DFT results

Al vacancy near the interface of pseudomorphic Al$_{0.5}$Ga$_{0.5}$N on GaN(0001), interface 1 (Ga-polar (0001) GaN vs Al$_{0.5}$Ga$_{0.5}$N), 1.6 Å into Al$_{0.5}$Ga$_{0.5}$N, 4 N nearest neighbours by HSE06 (remark: one site in one model; a broken-symmetry spin state) => net spin moment, q = +1 0.00 μ_B, closest N–N distance across the vacancy at charge +1 3.52 Å, peak single-atom spin from Hirshfeld population analysis, on N, in the +1 charge state 0.76 μ_B